Computed values

At the r2SCAN+D3(BJ) level, a substitutional indium impurity at the hafnium site (In(Hf)) (site 2 of 2) in ordered Hf0.8Zr0.2S2 (P-3m1) (substituted fraction x = 1/12) shows an energy of substitution of 4.88 eV. At the HSE06 level, Ni substituting for V in ZnV2O4 (I41/amd) (1 in 8) (remark: not the ground state) shows an energy of substitution of 2.73 eV. At the PET-OMAD-S (machine-learned potential) level, La2PTe (Pmmn) shows a G_Hill of 25.94 GPa, a polycrystalline Young's modulus (Hill) of 68.43 GPa, a highest Gamma-point phonon wavenumber of the calculated cell of 242.7 cm-1, a Poisson's ratio from the Hill-averaged bulk and shear moduli of 0.319, a longitudinal wave speed cL in a polycrystal of 4.006 km/s and an aggregate shear-wave velocity VS of 2.066 km/s. According to HSE06, a (11-20) slab of ordered AlP0.4Sb0.6 (R3m) (4.2 Å thick) has a VBM depth below vacuum of 5.93 eV. At the HSE06 level, a (010) slab of AgCuGeSe3 (Cc) (12.1 Å thick) shows a conduction band minimum below the vacuum level of 4.61 eV. At the r2SCAN level, ordered LaCuAs0.25P0.75 (Imm2) shows an average distance between As and its 3 nearest neighbours of 2.392 angstrom. At the PBEsol level, a (100) slab of BaSrPtO3 (C2/m) (12.9 Å thick) shows an E_surf of 0.59 J m⁻². According to PBEsol, NaAl2TaO6 (R-3) has a cell volume per atom of 11.0 Å^3/atom. According to MS-PBEl, a (11-20) slab of SrMgZn2Si2 (P-3m1) (4.2 Å thick) has a conduction band minimum below the vacuum level of 3.51 eV. According to HSE06, a neutral Sn-on-Hf antisite in HfNi6Sn (P4/mmm) (32-atom cell) has a DOS within ~0.4 eV of EF of 0.264 states/eV per atom. At the r2SCAN+rVV10 level, a (100) slab of Nb2RuSi2 (P4/mbm) (12.1 Å thick) shows an E_surf of 3.01 J m⁻². According to r2SCAN, B substituting for C in HfW2C2 (R-3m) (1 in 14) has a unit cell dimension a of 3.100 angstrom, a unit cell dimension c of 22.32 angstrom, a mean dopant–neighbour distance over the 6 closest atoms of 2.234 angstrom and a volume change per atom of 0.420 %. At the PBEsol level, a substitutional manganese impurity at the gold site (Mn(Au)) in BaLaAuTe3 (Cmcm) (substituted fraction x = 1/6) (remark: doubtful: the moment doesn't fit the electron count, so bands are partly filled on this k-mesh) shows a total spin moment per cell of 4.669 Bohr magnetons and a highest spin magnetic moment among all atomic sites of 3.913 Bohr magnetons. At the SCAN+rVV10 level, Rb substituting for Cs in Cs2WClBr5 (I4mm) (1 in 8) shows a DOS within ~0.4 eV of EF of 0.846 states/eV per atom. According to r2SCAN+rVV10, a neutral Te vacancy in Ni2InTe (Pbcm) (32-atom cell, from the pure elements) (remark: doubtful: it includes the strain energy of another functional's geometry) has a formation energy E_f of 2.71 eV. According to r2SCAN+D3(BJ), a two-dimensional structure of CdBr2 (R-3m) (2L) has a cleavage energy of 0.21 J m⁻². According to HSE06, a substitutional indium impurity at the gallium site (In(Ga)) (site 2 of 2) in Ti12ZnGa3 (P4/mmm) (substituted fraction x = 1/6) has a DOS within ~0.4 eV of EF of 0.788 states/eV per atom. At the PBEsol level, the (010) surface of Sc2MnFeCGe2 (Cm) (3.7 Å film) shows a mean nearest-neighbor separation of 2.058 angstrom, a slab thickness between the outermost nuclei of 2.562 angstrom and a minimum atomic pair distance r_min of 1.781 angstrom. At the r2SCAN level, a substitutional niobium impurity at the tin site (Nb(Sn)) in rock-salt SnTe (Fm-3m) (substituted fraction x = 1/16) shows a total spin moment per cell of 3 Bohr magnetons and a highest spin magnetic moment among all atomic sites of 2.273 Bohr magnetons. According to PBEsol, a (010) slab of ZnVO3 (Cmcm) (20.3 Å thick) has a VBM depth below vacuum of 5.06 eV. According to PBEsol, a (001) slab of B20 CrGe (P213) (4.7 Å thick) has a mean nearest-neighbor separation of 2.262 angstrom, a slab thickness between the outermost nuclei of 2.876 angstrom and a minimum atomic pair distance r_min of 2.087 angstrom. According to r2SCAN, a film, in (110) orientation, of CoTi2Se4 (thickness ≈ 10 Å, S substituted for the outermost Se) has a DOS within ~0.2 eV of EF of 0.398 states/eV per atom, a spin polarisation in the vicinity of the Fermi level of -22.95 % and a highest spin magnetic moment among all atomic sites of 1.564 Bohr magnetons. According to r2SCAN, a substitutional arsenic impurity at the oxygen site (As(O)) (site 1 of 5) in BaMgTe2O7 (Ama2) (substituted fraction x = 1/28) has an energy of substitution of 4.62 eV. At the r2SCAN level, In3GaP2Sb2 (R3m) shows a calculated energy band gap of 0.00 eV. At the HSE06 level, a sheet of PbCdSn2S4 (Pm) (2 layers) shows a calculated smallest valence-to-conduction band gap at the same k-point of 0.289 eV. According to MACE-MPA-0+D3(BJ) (machine-learned potential), a (001) slab of cristobalite-type GeO2 (P41212) (5.4 Å thick) has an E_surf of 1.52 J m⁻². According to HSE06, a substitutional cadmium impurity at the bismuth site (Cd(Bi)) in tetragonal zircon BiVO4 (I41/amd) (substituted fraction x = 1/6) (remark: doubtful: it includes the strain energy of another functional's geometry) has an energy of substitution of 2.82 eV. According to HSE06+D3(BJ), a two-dimensional structure of Cu2MoBr6 (R-3) (number of layers: 1) has a highest spin magnetic moment among all atomic sites of 1.759 Bohr magnetons. According to PBEsol+D3, a (110) slab of AgSn4Se5 (I4/m) (13.0 Å thick) has a calculated energy band gap of 0.00 eV. According to HSE06, the (100) surface of Y4N3 (I4/mmm) (12.2 Å film) has a DOS within ~0.2 eV of EF of 0.270 states/eV per atom. At the r2SCAN+D3(BJ) level, ordered VSe0.75S1.25 (Cm) shows a net magnetization of 0.34 μ_B/atom. At the HSE06 level, a (100) slab of BeCd3Te4 (I-42m) (12.5 Å thick) shows a calculated smallest valence-to-conduction band gap at the same k-point of 1.483 eV.